[PBEsol ΔSCF on r2SCAN geometries] B1 MgO, vacancy on the O sublattice paired with B replacing Mg (V_O–B_Mg), charge +1, atom: O with 1 B at 1.43 Å and 4 Mg at 2.15 to 2.25 Å, 1.4 Å from the defect (remark: such values missed their lab check): O 1s binding energy shift with respect to the pristine bulk = 1.87 eV